First-principles data

We ran LDA on triclinic Hg4C4PN7 (P1) and found that its me* is 0.69 m_e.

When Cs2SnClBr5 (I4mm) is calculated with TASK, the me* is 0.69 m_e.